Simulation summary

CuGaCr4Te8 (F-43m) by r²SCAN → free path beyond which half of the heat is carried at 300 K by the Boltzmann equation in r2SCAN 101.1 nm, share of the heat-carrying phonons' scattering that is by four-phonon collisions at 300 K by the Boltzmann equation in r2SCAN 7.0 %
SrTa2O6 (Pnma) by r²SCAN → free path beyond which half of the heat is carried at 300 K by the Boltzmann equation in r2SCAN 18.5 nm, share of the heat-carrying phonons' scattering that is by four-phonon collisions at 300 K by the Boltzmann equation in r2SCAN 4.9 %
Fe5(PO4)4 (#2) by r²SCAN → free path beyond which half of the heat is carried at 300 K by the Boltzmann equation in r2SCAN 24.6 nm, share of the heat-carrying phonons' scattering that is by four-phonon collisions at 300 K by the Boltzmann equation in r2SCAN 15.0 %
Ba2Ga2O5 (#61) by r²SCAN → free path beyond which half of the heat is carried at 300 K by the Boltzmann equation in r2SCAN 27.3 nm, share of the heat-carrying phonons' scattering that is by four-phonon collisions at 300 K by the Boltzmann equation in r2SCAN 10.2 %
Sn5Se7 (#12) by r²SCAN → free path beyond which half of the heat is carried at 300 K by the Boltzmann equation in r2SCAN 5.7 nm, share of the heat-carrying phonons' scattering that is by four-phonon collisions at 300 K by the Boltzmann equation in r2SCAN 10.9 %
HgGa4Sb4Te (#160) by r²SCAN+rVV10 → free path beyond which half of the heat is carried at 300 K by the Boltzmann equation in r2SCAN 23.1 nm, mean lattice thermal conductivity with one isotope of each element at 300 K by the Boltzmann equation in r2SCAN 3.10 W/(m K), share of the heat-carrying phonons' scattering that is by four-phonon collisions at 300 K by the Boltzmann equation in r2SCAN 25.4 %
Ti4Al2CO (P-3m1) by r²SCAN → free path beyond which half of the heat is carried at 300 K by the Boltzmann equation in r2SCAN 33.9 nm, share of the heat-carrying phonons' scattering that is by four-phonon collisions at 300 K by the Boltzmann equation in r2SCAN 9.3 %
CrSbO4 (#109) by r²SCAN → free path beyond which half of the heat is carried at 300 K by the Boltzmann equation in r2SCAN 130.7 nm, share of the heat-carrying phonons' scattering that is by four-phonon collisions at 300 K by the Boltzmann equation in r2SCAN 2.3 %
BSe (#166) by r²SCAN+rVV10 → free path beyond which half of the heat is carried at 300 K by the Boltzmann equation in r2SCAN 159.5 nm, mean lattice thermal conductivity with one isotope of each element at 300 K by the Boltzmann equation in r2SCAN 159.76 W/(m K), share of the heat-carrying phonons' scattering that is by four-phonon collisions at 300 K by the Boltzmann equation in r2SCAN 3.1 %
Ba2Fe2OS2F2 (#139) by r²SCAN → free path beyond which half of the heat is carried at 300 K by the Boltzmann equation in r2SCAN 19.6 nm, share of the heat-carrying phonons' scattering that is by four-phonon collisions at 300 K by the Boltzmann equation in r2SCAN 10.7 %
rock-salt MnO by r²SCAN+rVV10 → free path beyond which half of the heat is carried at 300 K by the Boltzmann equation in r2SCAN 44.0 nm, share of the heat-carrying phonons' scattering that is by four-phonon collisions at 300 K by the Boltzmann equation in r2SCAN 23.7 %
BaZn2(AsO4)2 (P21/c) by r²SCAN → free path beyond which half of the heat is carried at 300 K by the Boltzmann equation in r2SCAN 23.3 nm, share of the heat-carrying phonons' scattering that is by four-phonon collisions at 300 K by the Boltzmann equation in r2SCAN 34.0 %